DFT results

| crystal | space group | system | theory | remark | result |
|---|---|---|---|---|---|
| ordered Sn2.5Ge0.5C2 | No. 44 | - | r2SCAN | - | density of states N(E) averaged over approximately E_F ± 0.4 eV 0.090 states/eV per atom; maximum zone-centre phonon frequency ω_max of the modelled cell 597.8 1/cm |
| beta-Nb2C | - | - | mBEEF | - | density of states N(E) averaged over approximately E_F ± 0.4 eV 0.451 states/eV per atom |
| CdSnSe | No. 156 | - | HSEsol | - | density of states N(E) averaged over approximately E_F ± 0.4 eV 0.309 states/eV per atom |
| TiIrPt2 | No. 123 | - | PBEsol | - | density of states N(E) averaged over approximately E_F ± 0.4 eV 0.499 states/eV per atom |
| KS8 | No. 119 | - | r2SCAN | - | density of states N(E) averaged over approximately E_F ± 0.4 eV 0.392 states/eV per atom |
| Ti6In2CN | Fm-3m | - | PBEsol | - | density of states N(E) averaged over approximately E_F ± 0.4 eV 0.893 states/eV per atom; G_Hill 77.54 GPa; polycrystalline Young's modulus (Hill) 200.9 GPa; maximum zone-centre phonon frequency ω_max of the modelled cell 647.5 1/cm; E_mix (ref. Ti3InN and Ti3InC, both Pm-3m) -4.815 meV atom⁻¹; Poisson's ratio (Voigt–Reuss–Hill average) 0.295 |
| TiZnGa2 | No. 12 | - | HSE06 | - | density of states N(E) averaged over approximately E_F ± 0.4 eV 0.237 states/eV per atom |
| Hf3ScTi4Sb4 | No. 107 | - | r2SCAN+SOC | - | density of states N(E) averaged over approximately E_F ± 0.4 eV 0.608 states/eV per atom |
| Cr2IrRh | No. 123 | - | PBEsol | - | density of states N(E) averaged over approximately E_F ± 0.4 eV 1.066 states/eV per atom; maximum zone-centre phonon frequency ω_max of the modelled cell 253.3 1/cm |
| Cd3HgTl4Cl4 | No. 121 | - | HSE12 | - | density of states N(E) averaged over approximately E_F ± 0.4 eV 0.089 states/eV per atom; E_mix (ref. HgTlCl and CdTlCl, both P4/nmm) -2.751 meV atom⁻¹ |
| Cu2P | No. 225 | - | r2SCAN | - | density of states N(E) averaged over approximately E_F ± 0.4 eV 0.390 states/eV per atom |
| Sn4SiGe5 | R3m | - | HSE06 | - | density of states N(E) averaged over approximately E_F ± 0.4 eV 0.035 states/eV per atom; E_mix (ref. Sn2Si3 and Sn2Ge3, both R3m) 4.325 meV atom⁻¹ |
| TiFePt2 | Fmmm | - | PBEsol+SOC | - | density of states N(E) averaged over approximately E_F ± 0.4 eV 0.706 states/eV per atom; largest single-site spin moment (m_max) 2.600 Bohr magnetons; maximum absolute site-resolved orbital moment m_orb 0.066 Bohr magnetons |
| Zr2VW | R-3m | - | rev-vdW-DF2 | - | density of states N(E) averaged over approximately E_F ± 0.4 eV 1.399 states/eV per atom; largest single-site spin moment (m_max) 1.774 Bohr magnetons |
| IrAl | No. 123 | - | HSE06 | - | density of states N(E) averaged over approximately E_F ± 0.4 eV 0.214 states/eV per atom |
| HfV2Rh9 | No. 164 | biaxially strained by +1.6% in the (0001) plane | vdW-DF | - | density of states N(E) averaged over approximately E_F ± 0.4 eV 0.794 states/eV per atom |
| Ru4Ni2Al5Ga | No. 139 | - | vdW-DF | - | density of states N(E) averaged over approximately E_F ± 0.4 eV 0.562 states/eV per atom |
| Ti3CoIr2Al6 | No. 65 | 10 GPa | vdW-DF | - | density of states N(E) averaged over approximately E_F ± 0.4 eV 0.619 states/eV per atom |
| Ga2Al3O8 | No. 12 | biaxially strained by -2% in the (010) plane | PBEsol | - | density of states N(E) averaged over approximately E_F ± 0.4 eV 0.354 states/eV per atom; energy relative to the unstrained structure 8.419 meV atom⁻¹; average in-plane stress (σ_xx + σ_yy)/2 (tensile > 0) -7.142 GPa |
| Ca2FeCo3Si4 | C222 | - | LDA | - | density of states N(E) averaged over approximately E_F ± 0.4 eV 0.556 states/eV per atom; E_mix (ref. CaFe2Si2 and CaCo2Si2, both I4/mmm) -7.410 meV atom⁻¹ |
| ZnSnS2 | No. 26 | - | rev-vdW-DF2 | - | density of states N(E) averaged over approximately E_F ± 0.4 eV 0.029 states/eV per atom |
| ordered Hf3Te1.5Se0.5 | No. 38 | - | r2SCAN+rVV10 | - | density of states N(E) averaged over approximately E_F ± 0.4 eV 0.434 states/eV per atom |
| Mn6Zn2CN | No. 225 | - | LDA (VWN) | - | density of states N(E) averaged over approximately E_F ± 0.4 eV 1.075 states/eV per atom; spin polarisation in the vicinity of the Fermi level -24.26 %; largest single-site spin moment (m_max) 2.248 Bohr magnetons |
| Cr2AlC | No. 12 | - | MS-PBEl | - | density of states N(E) averaged over approximately E_F ± 0.4 eV 0.666 states/eV per atom; spin polarisation in the vicinity of the Fermi level -29.89 %; largest single-site spin moment (m_max) 0.904 Bohr magnetons |
| W2Ni6Mg3Zn | No. 107 | - | MS-B86bl | - | density of states N(E) averaged over approximately E_F ± 0.4 eV 0.531 states/eV per atom; E_mix (ref. WNi3Zn2 and WNi3Mg2, both P4/mmm) -9.318 meV atom⁻¹ |
| LiAu | No. 123 | m/n superlattice, m = 3, n = 3 | SCAN | - | density of states N(E) averaged over approximately E_F ± 0.4 eV 0.251 states/eV per atom |
| AuCu | No. 12 | - | PBEsol | - | density of states N(E) averaged over approximately E_F ± 0.4 eV 0.294 states/eV per atom |
| FeRu2Co3Ga6 | No. 12 | - | PBEsol | doubtful: two programs disagree under PBEsol | density of states N(E) averaged over approximately E_F ± 0.4 eV 0.820 states/eV per atom |
| MnPtO4 | No. 109 | - | r2SCAN | not the ground state | density of states N(E) averaged over approximately E_F ± 0.4 eV 0.212 states/eV per atom; spin polarisation in the vicinity of the Fermi level 44.91 %; largest single-site spin moment (m_max) 2.549 Bohr magnetons |
| Lu8Si5C | No. 82 | - | HSE12 | - | density of states N(E) averaged over approximately E_F ± 0.4 eV 0.214 states/eV per atom |
| NbPd2Zn | No. 139 | - | HSE06 | - | density of states N(E) averaged over approximately E_F ± 0.4 eV 0.598 states/eV per atom |
| Mg2Zn4SbAs3 | No. 8 | - | PBEsol | - | density of states N(E) averaged over approximately E_F ± 0.4 eV 0.116 states/eV per atom; E_mix (ref. MgZn2As2 and MgZn2Sb2, both P-3m1) 16.57 meV atom⁻¹ |